Simulation summary

Q: What does PET-OMat-S (machine-learned potential) give for HfTaO4 (C2/m)?
A: The Hill shear modulus is 30.96 GPa, the modulus of elasticity (Hill average) is 87.87 GPa, the ν_VRH is 0.419, the longitudinal sound speed in the polycrystalline material is 5.159 km/s, the polycrystalline transverse sound velocity is 1.927 km/s and the elastic Debye temperature θD is 269.8 K.

Task: estimate the PET-OMat-S (machine-learned potential) result for orthorhombic Pd3Cu3Ga2 (Pmmm, No. 47).
Answer: Hill shear modulus 50.04 GPa, modulus of elasticity (Hill average) 134.5 GPa, ν_VRH 0.344, longitudinal sound speed in the polycrystalline material 4.650 km/s, polycrystalline transverse sound velocity 2.268 km/s and elastic Debye temperature θD 315.8 K

Task: estimate the MACE-MPA-0 (machine-learned potential) result for monoclinic CdHfSi2O7 (C2, No. 5).
Answer: Hill shear modulus 55.55 GPa, modulus of elasticity (Hill average) 147.6 GPa, ν_VRH 0.328, longitudinal sound speed in the polycrystalline material 6.288 km/s, polycrystalline transverse sound velocity 3.179 km/s and elastic Debye temperature θD 455.9 K

Q: What does PBEsol give for tetragonal Mg2SiTe4 (I-42m, No. 121)?
A: The Hill shear modulus is 8.46 GPa, the modulus of elasticity (Hill average) is 22.59 GPa, the elastic constant C11 is 37.32 GPa, the elastic constant C12 is 13.27 GPa and the elastic constant C13 is 20.63 GPa.

Task: estimate the PET-OMat-S (machine-learned potential) result for Fe5Zn2Si (Cmmm) (remark: not the ground state).
Answer: Hill shear modulus 44.33 GPa, modulus of elasticity (Hill average) 120.6 GPa, highest Γ-point phonon frequency of the simulation cell 344.1 cm-1, ν_VRH 0.360, longitudinal sound speed in the polycrystalline material 5.178 km/s and polycrystalline transverse sound velocity 2.419 km/s

Task: estimate the EAM (force field) result for tetragonal Co5Pt2PdNi2 (P4/mmm, No. 123).
Answer: Hill shear modulus 60.84 GPa, modulus of elasticity (Hill average) 164.9 GPa, elastic constant C11 284.5 GPa, elastic constant C12 122.8 GPa, elastic constant C13 171.5 GPa and elastic constant C33 209.8 GPa

Q: What does PET-OMat-S (machine-learned potential) give for monoclinic Pd2Pt2Ni7 (C2/m, No. 12)?
A: The Hill shear modulus is 72.63 GPa, the modulus of elasticity (Hill average) is 194.1 GPa, the ν_VRH is 0.336, the longitudinal sound speed in the polycrystalline material is 4.923 km/s, the polycrystalline transverse sound velocity is 2.447 km/s and the elastic Debye temperature θD is 351.2 K.

Q: What does MACE-MPA-0 (machine-learned potential) give for WCoCu4 (F-43m)?
A: The Hill shear modulus is 73.77 GPa, the modulus of elasticity (Hill average) is 197.5 GPa, the elastic constant C11 is 330.8 GPa, the elastic constant C12 is 140.2 GPa, the elastic constant C44 is 62.10 GPa and the ν_VRH is 0.338.

Q: What does PET-OMat-S (machine-learned potential) give for TaRu4Ge3 (I4/mmm)?
A: The Hill shear modulus is 56.97 GPa, the modulus of elasticity (Hill average) is 156.7 GPa, the elastic constant C11 is 277.0 GPa, the elastic constant C12 is 169.4 GPa, the elastic constant C13 is 172.9 GPa and the elastic constant C33 is 298.4 GPa.

Task: estimate the r2SCAN result for trigonal Mg3Hg3Se4Te2 (P3m1, No. 156).
Answer: Hill shear modulus 14.07 GPa, modulus of elasticity (Hill average) 38.21 GPa, elastic constant C11 68.82 GPa, elastic constant C12 36.10 GPa, elastic constant C13 30.37 GPa and elastic constant C33 72.23 GPa

Task: estimate the GFN1-xTB (tight binding) result for tetragonal Pb4HgSeTe4 (I4/mmm, No. 139).
Answer: Hill shear modulus 43.05 GPa, modulus of elasticity (Hill average) 111.2 GPa, elastic constant C11 148.6 GPa, elastic constant C12 122.6 GPa, elastic constant C13 1.26 GPa and elastic constant C33 255.4 GPa

Q: What does SevenNet-l3i5 (machine-learned potential) give for Cd4SSeTe2 (P-4m2)?
A: The Hill shear modulus is 12.87 GPa, the modulus of elasticity (Hill average) is 34.86 GPa, the elastic constant C11 is 61.28 GPa, the elastic constant C12 is 23.60 GPa, the elastic constant C13 is 34.80 GPa and the elastic constant C33 is 49.81 GPa.

Task: estimate the PET-MAD-S 1.6 (machine-learned potential) result for rhombohedral LaCdPS (R-3m, No. 166) (in the unit cell of LaZnPS).
Answer: Hill shear modulus 26.29 GPa, modulus of elasticity (Hill average) 70.55 GPa, elastic constant C11 113.1 GPa, elastic constant C12 67.72 GPa, elastic constant C13 55.30 GPa and elastic constant C33 92.48 GPa

Task: estimate the SevenNet-0 (machine-learned potential) result for monoclinic InSbP2O8 (C2/m, No. 12).
Answer: Hill shear modulus 17.44 GPa, modulus of elasticity (Hill average) 44.72 GPa, ν_VRH 0.282, longitudinal sound speed in the polycrystalline material 3.828 km/s, polycrystalline transverse sound velocity 2.110 km/s and elastic Debye temperature θD 283.5 K

Q: What does SevenNet-0 (machine-learned potential) give for gamma-Mg2GeO4?
A: The Hill shear modulus is 88.72 GPa, the modulus of elasticity (Hill average) is 224.2 GPa, the elastic constant C11 is 254.9 GPa, the elastic constant C12 is 109.7 GPa, the elastic constant C44 is 101.4 GPa and the ν_VRH is 0.264.
When it is measured, the shear modulus is 110 GPa (spinel, single crystal, 298 K), the C11 is 300 GPa (spinel, single crystal, 298 K), the C12 is 118 GPa (spinel, single crystal, 298 K) and the C44 is 126 GPa (spinel, single crystal, 298 K).

Q: What does MACE-MPA-0 (machine-learned potential) give for tetragonal TiMn2Cd (P4/mmm, No. 123)?
A: The Hill shear modulus is 43.31 GPa, the modulus of elasticity (Hill average) is 113.5 GPa, the elastic constant C11 is 164.7 GPa, the elastic constant C12 is 58.15 GPa, the elastic constant C13 is 91.86 GPa and the elastic constant C33 is 100.5 GPa.